Compound, Symmetry, System, Functional, Remark, Result, experiment
tetragonal CaOs2P2, #139, -, r²SCAN+rVV10, -, crystal density 10.02 g/cm3; formation energy with respect to competing phases -26 meV atom⁻¹; cohesive energy 6.03 eV/atom; electronic DOS g(EF) 0.26 per eV per atom, -
hexagonal Pr3Co11B4, #191, -, DFT-PBE, -, rigidity modulus 74 GPa; E 193 GPa, -
tetragonal CsFe2OCl5, #123, -, r²SCAN+U+rVV10, -, magnetization M 0.00 μB per atom, -
tetragonal BaCdGeS4, #82, -, DFT-r2SCAN, -, mean atomic volume 26.9 Å3/atom, -
RaSrSnO4, P4/nmm, -, TASK, -, theoretical band gap Eg 4.18 eV, -
monoclinic gallium ferrite (FeGaO3), #8, -, DFT-r2SCAN, -, crystal density 5.35 g/cm3; formation energy with respect to competing phases 40 meV atom⁻¹; cohesive energy 5.05 eV/atom, FeGaO3 (Pna21): density 5330 kg/m³
CuHgInI6, C2, -, r²SCAN+rVV10, -, crystal density 4.84 g/cm3; formation energy with respect to competing phases 35 meV atom⁻¹; cohesive energy 2.20 eV/atom, -
hexagonal RbLiCrO4, #173, -, DFT-HSE06, -, theoretical smallest direct gap 4.48 eV, -
tetragonal Ta2OsB2, #128, spin-restricted, DFT-PBE, -, crystal density 15.86 g/cm3; cohesive energy 8.08 eV/atom; electronic DOS g(EF) 0.41 per eV per atom, -
tetragonal K5Mn6Sb4As2, #139, -, DFT-PBE, -, maximum on-site magnetic moment 3.77 Bohr magnetons; saturation magnetic polarisation Js 0.00 T; magnitude of the spin polarization at the Fermi level 0.0 %; E(lowest non-FM order) − E(FM) -331 meV per magnetic atom, -
UNi2Si2, I4/mmm, -, DFT-r2SCAN, -, compression modulus 147 GPa, -
orthorhombic Eu4Se3F4, #38, -, DFT-r2SCAN, the magnetic order is undecided, maximum on-site magnetic moment 6.64 Bohr magnetons; saturation magnetic polarisation Js 0.00 T; magnitude of the spin polarization at the Fermi level 0.0 %; E(lowest non-FM order) − E(FM) -2 meV per magnetic atom, -
tetragonal CaMn2(OH)8, #88, -, r²SCAN+U+rVV10, -, crystal density 3.10 g/cm3; formation energy with respect to competing phases 4 meV atom⁻¹, -
monoclinic C2H4O2Se2, #4, -, r²SCAN+D3, -, magnetization M 0.00 μB per atom, -
tetragonal Na2AuH3, #119, -, DFT-r2SCAN, -, E_f -0.22 eV/atom, -
orthorhombic lutetium oxyiodide (LuOI), #59, -, r²SCAN+rVV10, -, magnetization M 0.00 μB per atom, -